reaction Ti(C6H6)2* → Ti(C6H6)* + C6H6* on Si-terminated C54-TiSi2(111) precovered with 17.6 Si per nm², slab cell with a surface area of 1.82 nm² | RPBE//rev-vdW-DF2 (remark: the layer is metastable; DFT didn't follow the whole path; the reactant is unbound in this method, so this means little) | activation energy from the adsorbed reactant 0.65 eV
CH3CH(CH)CH3* → CH3CH(C)CH3* + H* on Al/Ni-terminated NiAl(110) | RPBE//rev-vdW-DF2 | activation energy from the adsorbed reactant 0.40 eV
Ru(CH2CHCH2)(CH2CCH2)* fragmentation step giving Ru(CH2CHCH2)* + CH2CCH2* on an Ru(0001) slab | optB88-vdW//rev-vdW-DF2 (remark: the same calculation in rev-vdW-DF2 missed its lab check) | activation energy from the adsorbed reactant 0.28 eV
WOI(ads) → WO(ads) + I(ads) on the W(110) surface | optB88-vdW//rev-vdW-DF2 (remark: the same calculation in rev-vdW-DF2 missed its lab check; the top lies below the separated reactants or products) | activation energy from the adsorbed reactant 0.29 eV
reaction Rh(acac)(cod)* → Rh(cyclo[CCH2CH2CHCHCH2CH2CH])(acac)* + H* on Rh(211), acac: acetylacetonate, cod: 1,5-cyclooctadiene | RPBE//rev-vdW-DF2 | activation energy from the adsorbed reactant 0.17 eV | transition-state energy referenced to the vapor-phase reactant 0.27 eV
surface step cyclo[CH2CH2CH2CH2CH2]* → cyclo[CH2CH2CH2CH2CH]* + H* on the Ru/Si-terminated CsCl-type RuSi(110) surface | RPBE//rev-vdW-DF2 (remark: the reactant is unbound in this method, so this means little) | activation energy from the adsorbed reactant 1.27 eV
reaction Ni(dmap)2* → Ni(CH3N(CH3)CH2C(CH3)O)(dmap)* + H* on Si-terminated NiSi2(111), dmap: 1-dimethylamino-2-propoxide | RPBE//rev-vdW-DF2 (remark: only an estimate, as no saddle converged) | activation energy from the adsorbed reactant 0.69 eV | transition-state energy referenced to the vapor-phase reactant 0.75 eV
SiCl* dissociation to Cl* and Si* on CoSi(100) with mixed Co/Si termination | RPBE//rev-vdW-DF2 | activation energy from the adsorbed reactant 0.09 eV
elementary step SiClN(C(CH3)(NCH3))(CH3)* → SiN(C(CH3)(NCH3))(CH3)* + Cl* on NiSi(111) with mixed Ni/Si termination | r2SCAN+rVV10//rev-vdW-DF2 (remark: the same calculation in rev-vdW-DF2 missed its lab check; the surface itself rearranges) | activation energy from the adsorbed reactant 0.05 eV
reaction MoH(NH3)Cp2* → MoH(NH2)Cp2* + H* on Mo/N-terminated β-Mo2N(001) | rev-vdW-DF2 (remark: this method missed its lab check) | activation energy from the adsorbed reactant 1.20 eV
NH3(ads) → NH2(ads) + H(ads) on Mo(110) at a CH2CHCH2 precoverage of 2.7 nm⁻², slab cell with a surface area of 1.12 nm² | rev-vdW-DF2 (remark: this method missed its lab check on clean surfaces' barriers; the barrier may be too high, as the path starts above the reactants' lowest state) | activation energy from the adsorbed reactant 0.82 eV | reverse barrier height, E_b,rev, from products at infinite separation on the surface 1.78 eV | ΔE_a,app (covered − clean), with gas-phase reference states 0.32 eV
CHCHC(O)CHCCHC* fragmentation step giving CCHCCHCO* + C2H2* on an Ni(111) slab | r2SCAN+rVV10//rev-vdW-DF2 (remark: the same calculation in rev-vdW-DF2 missed its lab check) | activation energy from the adsorbed reactant 0.64 eV
SiCl2CH3* fragmentation step giving CH3* + SiCl2* on an Ir(111) slab | r2SCAN+rVV10//rev-vdW-DF2 (remark: the same calculation in rev-vdW-DF2 missed its lab check) | activation energy from the adsorbed reactant 0.56 eV
reaction (Cp)* → cyclo[CCHCHCHCH]* + H* on Al-terminated θ-CuAl2(001) | optB88-vdW//rev-vdW-DF2 (remark: the same calculation in rev-vdW-DF2 missed its lab check; a much lower path may exist) | activation energy from the adsorbed reactant 1.34 eV
SiCl3I* → SiCl2I* + Cl* on the Si-terminated tetragonal MoSi2(112) surface | rev-vdW-DF2 (remark: this method missed its lab check) | activation energy from the adsorbed reactant 0.61 eV | transition-state energy referenced to the vapor-phase reactant 0.08 eV
reaction RhCp(CO)2* → Rh(cyclo[CCHCHCHCH])(CO)2* + H* on Si-terminated MnP-type RhSi(011) (axes b < a < c) | rev-vdW-DF2 (remark: this method missed its lab check) | activation energy from the adsorbed reactant 1.40 eV | transition-state energy referenced to the vapor-phase reactant -0.57 eV
step CoO(L)* → Co(L)* + O* on Co(0001) (L = N,N'-dimethylacetamidinate), Me-amd: N,N'-dimethylacetamidinate | optB88-vdW//rev-vdW-DF2 (remark: the same calculation in rev-vdW-DF2 missed its lab check) | activation energy from the adsorbed reactant 0.99 eV
reaction W((CH3)3CN)2(N(CH3)2)* → W((CH3)3CN)2* + N(CH3)2* on Si-terminated tetragonal WSi2(112) | RPBE//rev-vdW-DF2 (remark: the barrier may be too low, as DFT didn't follow the whole path) | activation energy from the adsorbed reactant 0.16 eV
CF4(ads) → CF3(ads) + F(ads) on the Cu(111) surface | r2SCAN+rVV10//rev-vdW-DF2 (remark: the same calculation in rev-vdW-DF2 missed its lab check) | activation energy from the adsorbed reactant 1.75 eV | transition-state energy referenced to the vapor-phase reactant 1.55 eV
Sc(CH3NCH2)* → Sc* + CH3NCH2* on the Al/Sc-terminated (111) surface of Al3Sc | optB88-vdW//rev-vdW-DF2 (remark: the same calculation in rev-vdW-DF2 missed its lab check; the saddle is mainly another motion than the bond's breaking) | activation energy from the adsorbed reactant 0.96 eV
reaction Al(CH3)3F* → Al(CH3)2F* + CH3* on Al-terminated γ-TiAl(110) | optB88-vdW//rev-vdW-DF2 (remark: the same calculation in rev-vdW-DF2 missed its lab check) | activation energy from the adsorbed reactant 0.18 eV
CH3CHCHC* → CH2CHCHC* + H* on the Si-terminated CoSi2(111) surface | rev-vdW-DF2 (remark: this method missed its lab check) | activation energy from the adsorbed reactant 1.20 eV
reaction Nb(N(CH3)2)2* → Nb(N(CH3)2)* + N(CH3)2* on Si-terminated NbSi2(10-12) | RPBE//rev-vdW-DF2 | activation energy from the adsorbed reactant 0.39 eV
AlF2I* → AlFI* + F* on Al/Rh-terminated RhAl(110) | rev-vdW-DF2 (remark: this method missed its lab check; a pose with a barely broken bond is lower) | activation energy from the adsorbed reactant 0.60 eV
reaction Al(CH3CH(CH2)CH3)2(N(CH3)2)* → Al(CH3CH(CH2)CH3)(N(CH3)2)* + CH3CH(CH2)CH3* on Al-terminated Al3Ti(110) | optB88-vdW//rev-vdW-DF2 (remark: the same calculation in rev-vdW-DF2 missed its lab check) | activation energy from the adsorbed reactant 0.10 eV | transition-state energy referenced to the vapor-phase reactant -1.86 eV
dissociation of SiI2N(C(CH3)(NCH3))(CH3)* into Me-amd* and SiI2* on the Ni-terminated δ-Ni2Si(100) surface (axes b < a < c), Me-amd: N,N'-dimethylacetamidinate | optB88-vdW//rev-vdW-DF2 (remark: the same calculation in rev-vdW-DF2 missed its lab check; the barrier may be too low, as DFT didn't follow the whole path) | activation energy from the adsorbed reactant 0.21 eV
cleavage of one Al–Br bond in adsorbed Al(N(CH3)2)Br2 to give adsorbed Al(N(CH3)2)Br and Br on Al-terminated Al3Ta(110) | optB88-vdW//rev-vdW-DF2 (remark: the same calculation in rev-vdW-DF2 missed its lab check) | activation energy from the adsorbed reactant 0.52 eV | transition-state energy referenced to the vapor-phase reactant -2.31 eV